Calculated properties

Formula; System; Theory; Remark; O 1s BE shift (initial state only) vs. mean O BE of the defect-free film [eV]; Initial-state oxygen 1s core-electron binding energy minus that of the same atom without the defect [eV]
amorphous multicomponent oxide with In, Ga and Zn cations in a mole ratio of 1:3:6; "O atom (bonded to 2 Ga and 2 Zn; to 2 Ga and 1 Zn without the defect; 3.69 Å from the defect) at interstitial H (charge -1; as a hydroxyl; nearest metals Zn at 2.4 Å, Zn at 2.5 Å, Zn at 2.6 Å, Ga at 2.6 Å and Zn at 3.0 Å)"; r²SCAN; "not checked against measurements; a learned potential made the glass; metals trap two of the electrons, and in HSE06 such forms are almost never as stable as charge +1; includes a lasting rearrangement of the glass; without the cell's charged background, about 0.2 eV higher per unit of positive charge; with the core hole its sign may differ"; 0.16; -0.20